{"compound": "Mo2SSe2Te", "space_group": "P3m1, no. 156", "method": "GW (G₀W₀@PBE)", "calculated direct band gap [eV]": 1.167}
{"compound": "ZrSSe", "system": "2D slab, on the lattice of PtSSe", "method": "WC", "calculated direct band gap [eV]": 1.157}